Simulation summary

GaN (P63mc), ordered alloy with In on 1 of 2 Ga sites, wurtzite structure, neutral GaInN2 cell of symmetry P3m1, In fills whole (0001) planes, in tension along [0001], other stresses relaxed; r2SCAN; interatomic distance of the most elongated In-N neighbor pair at 12.5% strain in tension 2.423 angstrom; interatomic distance of the most elongated In-N neighbor pair at 15% strain in tension 2.540 angstrom; interatomic distance of the most elongated In-N neighbor pair at 16.2% strain in tension 2.605 angstrom; interatomic distance of the most elongated In-N neighbor pair at 17.5% strain in tension 2.682 angstrom